Compound & Space group & Case & Theory & Result \\
\hline
Ba2CoAl & R3m & on the lattice of Ba2CoGa & r²SCAN & avg. NN distance r$_{NN}$ 2.918 angstrom; mean Al-site bond distance (CN = 3) 2.477 angstrom \\
orthorhombic rubidium tantalate (RbTaO$_{3}$) & Cmmm, orthorhombic & fixed KTaO$_{3}$ cell & HSE & avg. NN distance r$_{NN}$ 2.135 angstrom; mean Rb-site bond distance (CN = 12) 2.898 angstrom \\
tetragonal GaBP$_{2}$ & P$\bar{4}$m2, tetragonal & +2.4% biaxial strain in (110), no Poisson relaxation & GGA-PBEsol & avg. NN distance r$_{NN}$ 2.137 angstrom; minimum first-shell coordination distance d$_{min}$ of P 2.074 angstrom; distance from phosphorus to the furthest atom in its first coordination sphere 2.327 angstrom \\
LuAuSi & P63mc & on the lattice of LaAuSi & GGA-PBEsol & avg. NN distance r$_{NN}$ 2.747 angstrom; mean Lu-site bond distance (CN = 12) 3.254 angstrom \\
tetragonal Ir$_{5}$LiAl$_{4}$ & P4/mmm, tetragonal & fixed Ir$_{5}$ZnAl$_{4}$ cell & r²SCAN & avg. NN distance r$_{NN}$ 2.563 angstrom; mean Li-site bond distance (CN = 14) 2.724 angstrom \\
tetragonal Mg$_{2}$LaZn$_{2}$ & I4/mmm, tetragonal & -3% biaxial strain in (110), no Poisson relaxation & r²SCAN & avg. NN distance r$_{NN}$ 2.721 angstrom; minimum first-shell coordination distance d$_{min}$ of Mg 2.739 angstrom; distance from magnesium to the furthest atom in its first coordination sphere 3.091 angstrom \\
CdSnZn2Te4 & I-4 & +1.5% uniaxial strain along [001], other dimensions held & HSE & avg. NN distance r$_{NN}$ 2.763 angstrom; minimum first-shell coordination distance d$_{min}$ of Sn 3.094 angstrom; distance from tin to the furthest atom in its first coordination sphere 3.094 angstrom \\
rhombohedral ordered MgIn$_{1.5}$Ga$_{0.5}$O$_{4}$ & R$\bar{3}$m, rhombohedral & fixed Cd$_{2}$In$_{3}$GaO$_{8}$ cell & r²SCAN & avg. NN distance r$_{NN}$ 2.091 angstrom; mean Mg-site bond distance (CN = 4) 2.109 angstrom \\
Ga4S4TeSe & Imm2 & on the lattice of Al4S4TeSe & r²SCAN & avg. NN distance r$_{NN}$ 2.321 angstrom; mean Ga-site bond distance (CN = 4) 2.356 angstrom \\
Cr3Mo2WB6 & C2 & on the lattice of Ta3Mo2WB6 & r²SCAN & avg. NN distance r$_{NN}$ 2.101 angstrom; mean Cr-site bond distance (CN = 7) 2.368 angstrom \\
TaC & Cmcm & on the lattice of TaB & r²SCAN & avg. NN distance r$_{NN}$ 2.068 angstrom; mean C-site bond distance (CN = 2) 2.172 angstrom \\
orthorhombic ordered Sn$_{0.125}$Ge$_{0.125}$Si$_{0.75}$ & Pmm2, orthorhombic & shear strain of +3% between the [010] and [001] directions & HSE & avg. NN distance r$_{NN}$ 2.390 angstrom; minimum first-shell coordination distance d$_{min}$ of Ge 2.400 angstrom; distance from germanium to the furthest atom in its first coordination sphere 2.432 angstrom \\
tetragonal CuPd$_{2}$ & I4/mmm, tetragonal & fixed PtPd$_{2}$ cell & r²SCAN & avg. NN distance r$_{NN}$ 2.713 angstrom; mean Cu-site bond distance (CN = 12) 2.732 angstrom \\
trigonal SrSbAs & P3m1, trigonal & fixed BaSbAs cell & r²SCAN & avg. NN distance r$_{NN}$ 3.056 angstrom; mean Sr-site bond distance (CN = 12) 3.703 angstrom \\
TeSO6 & R-3 & on the lattice of TeSeO6 & r²SCAN & avg. NN distance r$_{NN}$ 1.728 angstrom; mean S-site bond distance (CN = 6) 1.691 angstrom \\
orthorhombic TaTiC & Pmmn, orthorhombic & fixed ZrTiC cell & r²SCAN & avg. NN distance r$_{NN}$ 2.165 angstrom; mean Ta-site bond distance (CN = 2) 2.206 angstrom \\
1T-platinum disulphide & P$\bar{3}$m1, trigonal & shear strain of +2.25% between the [1$\bar{1}$00] and [0001] directions & HSE06+D3 & avg. NN distance r$_{NN}$ 2.369 angstrom; minimum first-shell coordination distance d$_{min}$ of S 2.369 angstrom; distance from sulfur to the furthest atom in its first coordination sphere 2.372 angstrom \\
rhombohedral lead(II) titanate (PbTiO$_{3}$) & R3m, rhombohedral & fixed PbHfO$_{3}$ cell & r²SCAN & avg. NN distance r$_{NN}$ 1.963 angstrom; mean Ti-site bond distance (CN = 6) 2.108 angstrom \\
trigonal FrRbAg$_{2}$Te$_{2}$ & P$\bar{3}$m1, trigonal & shear strain of +1.12% between the [11$\bar{2}$0] and [1$\bar{1}$00] directions & HSE & avg. NN distance r$_{NN}$ 3.167 angstrom; minimum first-shell coordination distance d$_{min}$ of Rb 3.800 angstrom; distance from rubidium to the furthest atom in its first coordination sphere 3.834 angstrom \\
rhombohedral ZnInPS & R3m, rhombohedral & fixed ZnGaPS cell & r²SCAN & avg. NN distance r$_{NN}$ 2.301 angstrom; mean In-site bond distance (CN = 4) 2.404 angstrom \\
B5N4As & I-4 & on the lattice of B5N4P & r²SCAN & avg. NN distance r$_{NN}$ 1.614 angstrom; mean As-site bond distance (CN = 4) 1.890 angstrom \\
FeGa2Si & P63/mmc & on the lattice of FeAl2Si & GGA-PBEsol & avg. NN distance r$_{NN}$ 2.401 angstrom; mean Ga-site bond distance (CN = 11) 2.619 angstrom \\
tetragonal YAg$_{2}$Zn$_{2}$ & I4/mmm, tetragonal & +2.4% biaxial strain in (110), no Poisson relaxation & r²SCAN & avg. NN distance r$_{NN}$ 2.692 angstrom; minimum first-shell coordination distance d$_{min}$ of Ag 2.670 angstrom; distance from silver to the furthest atom in its first coordination sphere 2.968 angstrom \\
cubic Pb$_{2}$AlNbO$_{6}$ & Fm$\bar{3}$m, cubic & shear strain of +1.2% between the [001] and [110] directions & r²SCAN & avg. NN distance r$_{NN}$ 2.101 angstrom; minimum first-shell coordination distance d$_{min}$ of Pb 2.758 angstrom; distance from lead to the furthest atom in its first coordination sphere 2.792 angstrom \\
BeCd2ZnSe4 & R3m & on the lattice of BeCd2ZnS4 & r²SCAN & avg. NN distance r$_{NN}$ 2.333 angstrom; average distance from the Se site to the atoms in its nearest-neighbour shell 2.378 angstrom \\
tetragonal Mn$_{2}$FeAl$_{3}$ & P4/mmm, tetragonal & shear strain of +6.75% between the [001] and [110] directions & GGA-PBEsol & avg. NN distance r$_{NN}$ 2.410 angstrom; minimum first-shell coordination distance d$_{min}$ of Al 2.366 angstrom; distance from aluminum to the furthest atom in its first coordination sphere 3.171 angstrom \\
Ga3Al2PAs4 & R3m & on the lattice of In3Al2PAs4 & r²SCAN & avg. NN distance r$_{NN}$ 2.536 angstrom; mean Ga-site bond distance (CN = 4) 2.548 angstrom \\
Cs3RbBr4 & Cmmm & +3% uniaxial strain along [001], other dimensions held & r²SCAN & avg. NN distance r$_{NN}$ 3.590 angstrom; minimum first-shell coordination distance d$_{min}$ of Cs 3.613 angstrom; distance from cesium to the furthest atom in its first coordination sphere 3.733 angstrom \\
trigonal Ba$_{3}$SSe$_{2}$ & P$\bar{3}$m1, trigonal & fixed Pb$_{3}$SSe$_{2}$ cell & GGA-PBEsol & avg. NN distance r$_{NN}$ 3.005 angstrom; mean Ba-site bond distance (CN = 6) 3.018 angstrom \\
HfZrS2Se2 & C2/m & on the lattice of HfVS2Se2 & r2SCAN+rVV10 & avg. NN distance r$_{NN}$ 2.553 angstrom; mean Zr-site bond distance (CN = 6) 2.597 angstrom \\
TaTiN2 & Pmn21 & on the lattice of TaWN2 & r²SCAN & avg. NN distance r$_{NN}$ 2.002 angstrom; mean Ti-site bond distance (CN = 4) 2.026 angstrom \\
trigonal BiSbSSe$_{2}$ & P3m1, trigonal & fixed InSbSSe$_{2}$ cell & r2SCAN+D3(BJ) & avg. NN distance r$_{NN}$ 2.793 angstrom; mean Bi-site bond distance (CN = 6) 2.861 angstrom \\